First-principles data

At the DFT (PBEsol) level, CsRbH4N2 [Pm] (+3% biaxial strain in the (001) plane) shows a volume of 17 Å³/atom. According to HISS, FeRhSrB2 [I-4m2, #119] (remark: doubtful: a missing or small moment may come from starting with too little spin, or none) has a volume of 15 Å³/atom. According to WC, tetragonal zirconium(IV) oxide (under uniaxial strain of +3% in the [100] direction) has a calculated smallest direct gap of 3.970 eV. When ZrO2 (tetragonal, P42/nmc) is measured, the smallest direct gap is 5.87 eV (film, nanostructure, 5 nm layers in Al2O3 nanolaminate, Al2O3 absorption subtracted, optical transmission and reflection). At the DFT (PBEsol) level, Pt2HfGe3 [Pm, #6] shows a density of states within about 0.2 eV of the Fermi level of 0.522 states/eV per atom, a shear modulus (Hill average) of 13.10 GPa, a Young's modulus (Hill average) of 37.75 GPa, a Drude plasma energy (mean over directions) of 3.365 eV, a resistivity times mean free path, ρλ (mean over directions) of 19.31 10⁻¹⁶ Ω m² and a Poisson's ratio (Hill average) of 0.441. At the DFT (PBEsol) level, Ba2KSbO [P4/mmm, #123] shows a volume of 30 Å³/atom. At the PBEsol+DMFT level, Mo3B4 [Immm, #71] shows a largest lasting moment of a d shell in the paramagnet of 0.099 μB, a largest instantaneous moment of a d shell of 1.722 μB and a mass enhancement of the quasiparticles of 1.090. At the hybrid DFT (HSE06) level, FePd [I41/amd] (-0.5% biaxial strain in the (001) plane) shows a calculated band gap of 0.0 eV. At the vdW-DF2 level, Ga3Zn3PdAg2Sr3 [Cm, #8] shows a density of states within about 0.4 eV of the Fermi level of 0.556 states/eV per atom. At the DFT (r2SCAN) level, RhKCs2Cl6 [Fm-3m, #225] shows a lowest optical phonon at the zone centre (negative if imaginary) of 32.64 cm⁻¹. According to PET-OMat-S (machine-learned potential), Mn3HgS2Te2 [P3m1] (remark: not the ground state) has a lowest optical phonon at the zone centre (negative if imaginary) of 20.77 cm⁻¹. According to r2SCAN+rVV10, CuCo4Sc5 [P4/mmm, #123] has a calculated band gap of 0.0 eV. At the hybrid DFT (HSE06) level, HfSc3Ta4Ga4 [I4mm] (-4.5% uniaxial strain along [100], other dimensions held) shows a density of states within about 0.4 eV of the Fermi level of 0.502 states/eV per atom, an energy relative to the unstrained cell of 39.25 meV/atom and a uniaxial stress, positive in tension of -15.02 GPa.